Calculated properties

When the recoil ejection of AlBr2 from the surface of initially adsorbate-free Al(110) slab with Br added at an areal density of 8.9 nm⁻² (recoil group: whole AlBr$_2$, direction: outward normal, Al-Br bonds to surface: 2, depth of group's Al below highest atom: 1.16 Å, cell: 0.90 nm², temperature: 0 K) is calculated with r²SCAN molecular dynamics (remark: this method missed its lab check on differences between elements' cohesive energies; the threshold for a recoil of one of its atoms alone could be quite different), the threshold recoil energy at which the Al leaves as AlBr$_3$ is 2.96 eV.
When the recoil ejection of O from the surface of initially adsorbate-free Cu(111) slab with O added at an areal density of 4.6 nm⁻² (outermost O atom with 3 O-Cu bonds to the surface, recoil along the outward surface normal, 0.66 nm² cell, 0 K) is calculated with r²SCAN molecular dynamics (remark: this method missed its lab check on differences between elements' cohesive energies), the minimum recoil energy for ejection is 5.00 eV and the threshold recoil energy divided by the unrelaxed removal energy is 1.05.
When the recoil ejection of HfF from the surface of amorphous HfO2 with 6.7 OH per nm², then modified (OH replaced by F: 6.7 per nm²) (kick along the outward normal to the group HfF as a whole, which has 2 Hf-O and 3 Hf-F bonds to the surface and whose Hf lies 1.90 Å below the highest atom, 1.19 nm² cell at 0 K) is calculated with r²SCAN molecular dynamics (remark: not checked against measurements; a learned potential made the glass; the threshold for a recoil of one of its atoms alone could be quite different), the threshold recoil energy at which the Hf leaves as HfF$_3$O is 16.6 eV.
We ran r²SCAN molecular dynamics on the recoil ejection of H from the surface of 4H-SiC(0001) with one H on each top Si atom (H recoil perpendicular to and away from the surface, outermost site, 1 H–Si surface bond, cell area 0.98 nm², 0 K) (remark: not checked against measurements) and found that its minimum recoil energy for ejection is 3.97 eV and its threshold recoil energy divided by the unrelaxed removal energy is 1.01.
When the recoil ejection of Si from the surface of α-cristobalite SiO2(101) with 4.9 single silanols per nm², then modified (OH replaced by Cl: 1.2 per nm²) (momentum imparted along the outward normal to Si lying 2.77 Å below the uppermost atom and held to the surface by 4 Si-O bonds, 1.63 nm² surface cell at 0 K) is calculated with r²SCAN molecular dynamics (remark: not checked against measurements; it probably has to squeeze past another atom), the minimum recoil energy for ejection is 29.7 eV and the threshold recoil energy divided by the unrelaxed removal energy is 1.38.
When the recoil ejection of SiI from the surface of I-modified (100) Si (2×1 reconstruction, starting termination of one H per dimer atom, 6.8 I-for-H substitutions per nm²) (SiI recoiling as a unit along the outward normal, bound to the surface by 3 Si–Si bonds, its Si initially 2.45 Å below the uppermost atom, 1.18 nm² supercell at 0 K) is calculated with r²SCAN molecular dynamics (remark: this method missed its lab check on differences between elements' cohesive energies; a weaker kick already tears the group apart; the threshold for a recoil of one of its atoms alone could be quite different), the threshold recoil energy (at which the Si leaves as Si) is 26.7 eV.
We ran r²SCAN molecular dynamics on the recoil ejection of AlF from the surface of fluorinated α-Al2O3(0001), with 15.3 bridging F per nm², then modified (O replaced by 2 F: 2.9 per nm²) (recoil group: whole AlF, direction: outward normal, Al-F bonds to surface: 5, depth of group's Al below highest atom: 1.35 Å, cell: 1.37 nm², temperature: 0 K) (remark: not checked against measurements; may be off, as the trajectory didn't conserve energy well; the threshold for a recoil of one of its atoms alone could be quite different) and found that its threshold recoil energy at which the Al leaves as AlF$_3$ is 6.66 eV.
When the recoil ejection of N from the surface of bare GaN(10$\bar{1}$0) slab (outermost N atom with 3 N-Ga bonds to the surface, recoil along the outward surface normal, 0.99 nm² cell, 0 K) is calculated with r²SCAN molecular dynamics (remark: not checked against measurements; a weaker kick sends it skimming sideways, and might free it in the end), the minimum recoil energy for ejection is 7.96 eV and the threshold recoil energy divided by the unrelaxed removal energy is 1.16.
We ran r²SCAN molecular dynamics on the recoil ejection of Ga from the surface of bare In$_{0.5}$Ga$_{0.5}$As(110) slab (momentum imparted along the outward normal to Ga lying 0.84 Å below the uppermost atom and held to the surface by 3 Ga-As bonds, 1.46 nm² surface cell at 0 K) (remark: not checked against measurements) and found that its minimum recoil energy for ejection is 6.37 eV and its threshold recoil energy divided by the unrelaxed removal energy is 1.09.
When the recoil ejection of Si(NH3) from the surface of β-Si$_3$N$_4$(0001) (NH$_2$ 6.0 nm⁻², NH 6.0 nm⁻²) with an added HCl loading of 0.7 nm⁻² (recoil group: whole Si(NH$_3$), direction: outward normal, Si-N bonds to surface: 3, depth of group's Si below highest atom: 2.70 Å, cell: 1.50 nm², temperature: 0 K) is calculated with r²SCAN molecular dynamics (remark: not checked against measurements; a weaker kick already tears the group apart; the threshold for a recoil of one of its atoms alone could be quite different), the threshold recoil energy (at which the Si leaves as Si) is 32.3 eV.
When the recoil ejection of InBr from the surface of reconstructed a-InGaZnO$_4$ surface with OH, where Br has displaced OH at 6.9 per square nanometre (kick away from the surface along its normal, on InBr as a whole, 3 In-O and 2 In-Br anchoring bonds, In 1.83 Å below the topmost atom, 1.16 nm² cell, 0 K) is calculated with r²SCAN molecular dynamics (remark: not checked against measurements; may be off, as the trajectory didn't conserve energy well; it passes close to another atom; a learned potential made the glass; the threshold for a recoil of one of its atoms alone could be quite different), the threshold recoil energy at which the In leaves as InBr$_2$ is 8.66 eV.